With PBEsol+DMFT, we obtain for the Mn<sub>3</sub>Ga<sub>2</sub>Al (100) surface (No. 65) (slab thickness = 7.6 Å) a largest persistent d-electron local moment in the paramagnet of 3.458 Bohr magnetons and a largest equal-time local magnetic moment of any d shell of 3.611 Bohr magnetons. With AM05, we obtain for Y<sub>6</sub>Co<sub>2</sub>Zn (No. 71) a DOS within ~0.4 eV of E<sub>F</sub> of 1.052 states/eV per atom. With DFT (LDA), we obtain for TiV<sub>2</sub>Co<sub>9</sub> (No. 123) a DOS within ~0.4 eV of E<sub>F</sub> of 1.159 states/eV per atom. With HISS, we obtain for the (001) surface of TiBi4 (C2/c) (6.8 Å film) (remark: doubtful) a calculated direct gap E<sub>g</sub>,dir of 0.450 eV. Calculations on In<sub>5</sub>AlPSb<sub>5</sub> (No. 1) with revM06 yield a calculated maximum gap around the Fermi energy of 1.823 eV and a calculated E<sub>LUMO</sub> − E<sub>HOMO</sub> of 1.823 eV. Calculations on PtCuZn<sub>3</sub> (No. 15) with PET-OMat-S (machine-learned potential) yield a K<sub>0</sub> of 124 GPa. With r2SCAN+D3(BJ), we obtain for a free-standing 2D crystal of Sb<sub>2</sub>STe<sub>2</sub> (No. 10) (3 layers thick) (remark: doubtful: differences from other cells or methods may come from unequal k-meshes, smearings or other settings) a cleavage energy of 0.30 J/m². Calculations on Nb at the Hf position (Nb<sub>Hf</sub>) in Zn<sub>2</sub>HfO<sub>4</sub> (No. 55) (sublattice concentration 1/4) with DFT-r2SCAN yield a total spin magnetic moment of the cell of 0.999 Bohr magnetons and a max. atomic spin moment m<sub>s</sub> of 0.766 Bohr magnetons. Calculations on a neutral vacant As site (Va<sub>As</sub>) in CsCuAs (No. 12) (36 atoms per supercell, pure elements as reference) with PET-MAD-S 1.6 (machine-learned potential) yield an energy of formation of 1.67 eV. Calculations on Sn at the Zn position (Sn<sub>Zn</sub>) in stannite Cu<sub>2</sub>ZnSiTe<sub>4</sub> (sublattice concentration 1/4) with DFT-HSE06 yield a calculated E<sub>LUMO</sub> − E<sub>HOMO</sub> of 0.000 eV and a max. atomic spin moment m<sub>s</sub> of 0.000 Bohr magnetons. With r2SCAN-L, we obtain for Bi at the Te position (Bi<sub>Te</sub>) (site 1 of 4) in PtSTe (No. 6) (sublattice concentration 1/8) a DOS within ~0.4 eV of E<sub>F</sub> of 0.261 states/eV per atom. Calculations on the ScPtSn (110) surface (No. 216) (slab thickness = 9.0 Å) with DFT-r2SCAN yield a surface energy γ of 1.34 J/m².